[r2SCAN] ScNiRhSi2 [#119]: volume = 15 Å³ per atom
[r²SCAN+rVV10] AcSbS3 [#11]: volume = 26 Å³ per atom
[r²SCAN+rVV10] C16H17ClO2Sn [#9]: volume = 11 Å³ per atom
[r2SCAN] LaFeGeN [P4/nmm]: volume = 16 Å³ per atom
[r²SCAN+rVV10] Rb2Hg3Te2 [#12]: volume = 33 Å³ per atom
[r²SCAN+U] PuSb4O12 [#204]: volume = 13 Å³ per atom
[r²SCAN+rVV10] AgInGa2Cl8 [#147]: volume = 26 Å³ per atom
[r2SCAN] Pt2VGa [#123]: volume = 15 Å³ per atom
[r2SCAN] Y4BiN3 [#194]: volume = 18 Å³ per atom
[r2SCAN] TaW2Si6 [#21]: volume = 14 Å³ per atom
[r²SCAN+U] Ca2CoSbO6 [#14]: volume = 12 Å³ per atom
[r²SCAN+U] SrMg14CoO16 [#47]: volume = 10 Å³ per atom
[r2SCAN] Y2CuB2 [#65]: volume = 16 Å³ per atom
[r²SCAN+rVV10] NaLiTcBr6 [#163]: volume = 27 Å³ per atom
[r2SCAN] Y3Zn8In [R3m]: volume = 19 Å³ per atom
[r²SCAN+rVV10] La4PtTe3 [#65]: volume = 33 Å³ per atom